First-principles data

Crystal & Space group & Case & Method & Remark & Result \\
\hline
CuZn3 & I4/mmm & - & HSE03+SOC & - & average volume per atom 13.8 Å³/atom \\
AlSnCsF6 & P1 & - & SG4 & doubtful: it includes the strain energy of another functional's geometry & enthalpy of formation -2.91 eV/atom \\
YCaSeS & R3m & +3.6% shear strain between [0001] and [1-100] & r2SCAN & without LO-TO splitting & highest Γ-point phonon frequency 295 cm⁻¹ \\
Sn2Pt & I4/mcm & - & AM05 & - & average DOS within approximately ±0.2 eV of the Fermi level 0.500 states/eV per atom \\